Computed values

Within PBEsol+SOC, TaNiCu4 (space group F-43m) is found to have a DOS near E_F (about ±0.4 eV) of 0.492 states/eV per atom.
Sc3YO (space group Pm-3m, cubic) (at 0.5 GPa) was studied in HSE, where its DOS near E_F (about ±0.2 eV) equals 1.356 states/eV per atom.
Within HSE, Ru3Cu2Al5 (space group P2/m, monoclinic) is found to have a computed band gap of 0.0 eV.
Within GGA-PBEsol, KNaLiSb (space group R3m) (remark: without LO-TO splitting) is found to have an ω_max(Γ) of 305 cm^-1.